Simulation summary

formula & symmetry & theory & result \\
\hline
Ba2NiIrSi2 & P-4m2 & r2SCAN+rVV10 & heat of formation -0.65 eV per atom \\
Rh6 Sb1 V1 & P4/mmm & r2SCAN & colour parameter L* 88; CIE 1976 a* coordinate 0.00; colour coordinate b* 0.00; CIE 1976 a,b chroma 1 \\
Al12 Ca2 Pt7 & P-6 & r2SCAN & electron occupation of the 5d subshell per platinum atom 9.1; barycentre of the filled part of the Pt 5d band referenced to the Fermi energy -4.25 eV; electron occupation of the 3p subshell per aluminum atom 2.2; barycentre of the filled part of the Al 3p band referenced to the Fermi energy -4.00 eV \\
KPmSe2 & R-3m & r2SCAN+rVV10 & average net Bader charge per K atom 0.80 e; average net Bader charge per Pm atom 1.88 e; average net Bader charge per Se atom -1.34 e \\
MgTiZn2 & Fm-3m & r2SCAN & electron occupation of the 3d subshell per titanium atom 3.4; barycentre of the filled part of the Ti 3d band referenced to the Fermi energy -1.74 eV; electron occupation of the 3d subshell per zinc atom 10; barycentre of the filled part of the Zn 3d band referenced to the Fermi energy -7.77 eV \\
La1 N2 Th1 & R-3m & r2SCAN & Drude plasma energy ħΩ_p 4.70 eV; RMS Fermi velocity 6.70 ×10⁵ m/s; bulk resistivity × electron mean free path 15.7 ×10⁻¹⁶ Ω m²; lowest Drude plasma frequency 4.69 eV; maximum Drude plasma frequency 4.70 eV; ρλ product along the best axis 15.5 ×10⁻¹⁶ Ω m² \\
Co1 Ni14 Ru1 & Amm2 & r2SCAN & shortest Co–Ni bond length 2.46 Å; smallest nickel–nickel separation d$_{min}$ 2.46 Å; shortest Co–Ru bond length 2.48 Å \\
Hf1 In1 Pd2 & P4/mmm & r2SCAN & unscreened intraband plasma energy 4.17 eV; unscreened plasma energy (minimum over polarisation directions) 2.93 eV; lowest plasmon excitation energy 12.22 eV; plasmonic quality factor −ε$_1$/ε$_2$ at 633 nm 0.23; total solar absorptance of an opaque surface 45 %; fraction of daylight transmitted by a 10-nm-thick film 34 % \\
Ca1 Mg3 & P6$_3$/mmc & r2SCAN & heat of formation -0.04 eV per atom \\
Ga3 Pt1 Sr2 & Pmm2 & r2SCAN & electron occupation of the 5d subshell per platinum atom 9.2; barycentre of the filled part of the Pt 5d band referenced to the Fermi energy -3.09 eV; electron occupation of the 4s subshell per gallium atom 1.3; barycentre of the filled part of the Ga 4s band referenced to the Fermi energy -6.36 eV; electron occupation of the 4p subshell per gallium atom 2.5; barycentre of the filled part of the Ga 4p band referenced to the Fermi energy -2.20 eV \\
C1 Cl2 F3 I1 & Cmce & r2SCAN+rVV10 & electron effective mass m$_n$* (density of states) 6.6 m₀; effective density of states in the conduction band at 300 K 4.2e+20 per cm³; spacing of the two lowest CBs 0.00 eV; hole eff. mass 1.3 m₀; m*$_{DOS}$,h 2.2 m₀; effective DOS N$_v$ (T = 300 K) 8.4e+19 per cm³ \\
Ca1 La5 S8 & I-4 & r2SCAN & stiffness coefficient c$_{16}$ 3.6 GPa \\